Computed values

Compound	Space group	System	Theory	Result
rutile CrO2	-	neutral Cr vacancy, 24-atom supercell	vdW-DF2	average DOS within approximately ±0.4 eV of the Fermi level 0.351 states/eV per atom; DOS spin polarization near E_F 90.53 %; total spin moment per cell 10 Bohr magnetons; maximum spin magnetic moment on a single atom 1.905 Bohr magnetons
HfTiSe4	P-3m1, trigonal	neutral Hf vacancy, 24-atom supercell	rev-vdW-DF2	average DOS within approximately ±0.4 eV of the Fermi level 0.516 states/eV per atom
In2GaP2Bi	P3m1, trigonal	(0001) biaxial strain ε_∥ = -1%, ordered-cell indexing	rSCAN	average DOS within approximately ±0.4 eV of the Fermi level 0.036 states/eV per atom
TiSe2	-	2D form, +3% in-plane biaxial strain	PBEsol+SOC	average DOS within approximately ±0.4 eV of the Fermi level 0.267 states/eV per atom